First-principles data

When an O atom (bonded to 3 In; 2.97 Å from the defect) at an O vacancy (charge +2; the missing O was bonded to 4 In; nearest metals In at 2.3 Å, In at 2.5 Å, In at 2.5 Å, In at 2.6 Å and In at 3.1 Å) in glassy In2O3 is calculated with LAK on r2SCAN geometries (remark: such values missed their lab check; a learned potential made the glass), the NQCC C_Q for ¹⁷O is 5.60 MHz.
When an O atom (neighbours Ga at 1.91 Å (which has 5 O), Zn at 2.01 Å (5 O), In at 2.08 Å (4 O); 2.61 Å from the defect) at an O vacancy (charge 0; the missing O was bonded to 2 In, 1 Ga and 1 Zn; nearest metals In at 1.8 Å, Zn at 1.9 Å, Ga at 2.2 Å, In at 2.7 Å and Zn at 3.2 Å) in glassy InGaZnO4 is calculated with LAK on r2SCAN geometries (remark: such values missed their lab check; a learned potential made the glass), the NQCC C_Q for ¹⁷O is 4.30 MHz and the η (EFG) is 0.57.
We ran LAK on r2SCAN geometries on an O atom (bonded to 4 In; 3.05 Å from the defect) at interstitial H (charge -1; as a hydroxyl; nearest metals In at 2.6 Å, In at 2.8 Å, In at 2.8 Å, In at 2.9 Å and Ga at 3.0 Å) in amorphous In-Ga-O with In:Ga = 3:1 (remark: such values missed their lab check; a learned potential made the glass; the structure isn't a minimum in HSE06; it may ionize in a larger cell; metals trap two of the electrons, and in HSE06 such forms are almost never as stable as charge +1; includes a lasting rearrangement of the glass) and found that its NQCC C_Q for ¹⁷O is 2.76 MHz.
We ran DFT (r2SCAN) on an O atom (bonded to 2 Ga and 1 Zn; 3.21 Å from the defect) at interstitial H (charge -1; as H on metal; nearest metals Zn at 1.6 Å, In at 1.9 Å, Ga at 2.8 Å, In at 2.9 Å and In at 2.9 Å) in In-Ga-Zn oxide (amorphous, 1:2:1 metal atomic ratio) (remark: such values missed their lab check; a learned potential made the glass; usually not the lowest form at this charge) and found that its NQCC C_Q for ¹⁷O is 5.15 MHz and its η (EFG) is 0.61.
When an O atom (bonded to 4 In; 3.12 Å from the defect) at interstitial H (charge -1; as a hydroxyl; nearest metals In at 2.7 Å, In at 2.8 Å, In at 2.9 Å, In at 3.0 Å and Zn at 3.1 Å) in In-Ga-Zn oxide (amorphous, 3:1:1 metal atomic ratio) is calculated with DFT (r2SCAN) (remark: such values missed their lab check; a learned potential made the glass; metals trap two of the electrons, and in HSE06 such forms are almost never as stable as charge +1; includes a lasting rearrangement of the glass), the NQCC C_Q for ¹⁷O is -2.83 MHz and the η (EFG) is 0.28.
When an O atom (bonded to 1 In and 2 Ga; 3.24 Å from the defect) at an O vacancy (charge 0; the missing O was bonded to 2 In and 1 Ga; nearest metals In at 1.6 Å, Ga at 1.9 Å, In at 2.0 Å, Ga at 3.2 Å and Ga at 3.2 Å) in amorphous In-Ga-Zn oxide (In:Ga:Zn = 1:3:2) is calculated with LAK on r2SCAN geometries (remark: such values missed their lab check; a learned potential made the glass), the NQCC C_Q for ¹⁷O is 5.06 MHz.
When an O atom (bonded to 1 In and 2 Ga; 2.81 Å from the defect) at interstitial H (charge -1; as a hydroxyl; nearest metals Zn at 2.4 Å, Zn at 2.4 Å, Zn at 2.6 Å, Ga at 2.7 Å and Ga at 2.8 Å) in amorphous In-Ga-Zn oxide (In:Ga:Zn = 1:3:6) is calculated with LAK on r2SCAN geometries (remark: such values missed their lab check; a learned potential made the glass; metals trap two of the electrons, and in HSE06 such forms are almost never as stable as charge +1; includes a lasting rearrangement of the glass), the NQCC C_Q for ¹⁷O is 5.16 MHz.
We ran DFT (r2SCAN) on an O atom (bonded to 4 Zn; 3.04 Å from the defect) at interstitial H (charge +1; as a hydroxyl; nearest metals Zn at 2.3 Å, Zn at 2.4 Å, Zn at 2.5 Å, Zn at 2.7 Å and Zn at 2.7 Å) in amorphous Ga-Zn-O with Ga:Zn = 1:5 (remark: such values missed their lab check; a learned potential made the glass; includes a lasting rearrangement of the glass; the sign means little, as η is near 1) and found that its NQCC C_Q for ¹⁷O is -2.25 MHz and its η (EFG) is 0.96.
We ran HSE06 on r2SCAN geometries on an O atom (bonded to 1 In and 2 Ga at 1.86 to 2.12 Å) in In-Ga-Zn oxide (amorphous, 2:2:1 metal atomic ratio) (no defects, quench #8) (remark: such values missed their lab check; a learned potential made the glass) and found that its NQCC C_Q for ¹⁷O is 4.69 MHz.
We ran HSE06 on r2SCAN geometries on an O atom (bonded to 4 In; 2.80 Å from the defect) at an O vacancy holding two H (charge +2; as one H on metal and a hydroxyl; the missing O was bonded to 2 In, 1 Ga and 1 Zn; nearest metals In at 2.1 Å, Zn at 2.2 Å, In at 2.2 Å, Ga at 2.4 Å and Ga at 3.7 Å) in In-Ga-Zn oxide (amorphous, 10:1:1 metal atomic ratio) (remark: such values missed their lab check; a learned potential made the glass) and found that its NQCC C_Q for ¹⁷O is 2.90 MHz.
We ran DFT (r2SCAN) on an O atom (bonded to 3 Ga at 1.87 to 1.93 Å) (the lower in coupling of 2 such) in amorphous Ga-Zn-O with Ga:Zn = 2:1 (no defects, quench #1) (remark: such values missed their lab check; a learned potential made the glass) and found that its NQCC C_Q for ¹⁷O is 5.56 MHz and its η (EFG) is 0.48.
We ran DFT (r2SCAN) on an O atom (of a hydroxyl; neighbours Ga at 1.90 Å (which has 4 O), Ga at 2.15 Å (5 O); H at 0.970 Å; 0.97 Å from the defect) at interstitial H (charge +1; as a hydroxyl; nearest metals Ga at 2.4 Å, Ga at 2.6 Å, Ga at 2.6 Å, Ga at 3.1 Å and Ga at 3.4 Å) in glassy Ga2O3 (remark: such values missed their lab check; a learned potential made the glass; includes a lasting rearrangement of the glass; the sign means little, as η is near 1) and found that its NQCC C_Q for ¹⁷O is -6.15 MHz and its η (EFG) is 0.90.
We ran LAK on r2SCAN geometries on an O atom (bonded to 4 Zn at 1.92 to 2.03 Å) in amorphous In-Zn-O with In:Zn = 1:2 (no defects, quench #2) (remark: such values missed their lab check; a learned potential made the glass) and found that its NQCC C_Q for ¹⁷O is 1.33 MHz.
We ran DFT (r2SCAN) on an O atom (bonded to 1 In, 1 Ga and 1 Zn; 3.16 Å from the defect) at interstitial H (charge -1; as a hydroxyl; nearest metals In at 2.5 Å, In at 2.6 Å, In at 2.8 Å, Zn at 2.8 Å and Ga at 3.0 Å) in amorphous In-Ga-Zn oxide (In:Ga:Zn = 1:1:2) (remark: such values missed their lab check; a learned potential made the glass; metals trap two of the electrons, and in HSE06 such forms are almost never as stable as charge +1; includes a lasting rearrangement of the glass) and found that its NQCC C_Q for ¹⁷O is 4.89 MHz and its η (EFG) is 0.56.
We ran HSE06 on r2SCAN geometries on an O atom (bonded to 2 In and 1 Ga; 2.94 Å from the defect) at interstitial H (charge -1; as H on metal; nearest metals Ga at 1.6 Å, Ga at 2.5 Å, Ga at 2.5 Å, In at 2.9 Å and Ga at 3.2 Å) in amorphous In-Ga oxide (In:Ga = 1:1) (remark: such values missed their lab check; a learned potential made the glass; usually not the lowest form at this charge) and found that its NQCC C_Q for ¹⁷O is 5.18 MHz.
We ran LAK on r2SCAN geometries on an O atom (bonded to 4 In at 2.09 to 2.40 Å) (the higher in coupling of 2 such) in amorphous In-Zn-O with In:Zn = 5:1 (no defects, quench #2) (remark: such values missed their lab check; a learned potential made the glass) and found that its NQCC C_Q for ¹⁷O is 4.44 MHz.